Simulation summary

1. (100) surface of molybdenum, initially bare, with 7.6 nitrogen atoms added per square nanometer, recoil ejection of N from the surface, kick along the outward normal to the N atom, which has 4 N-Mo bonds to the surface and lies 0.03 Å below the highest atom, 0.79 nm² cell at 0 K, one trajectory after a recoil of 7.563 eV: r2SCAN molecular dynamics rise of the N (at 5.42 fs) 0.54 Å, rise of the N (at 11.67 fs) 1.07 Å, rise of the N (at 18.35 fs) 1.50 Å, rise of the N (at 29.52 fs) 2.02 Å, rise of the N (at 44.87 fs) 2.52 Å, rise of the N (at 64.52 fs) 3.01 Å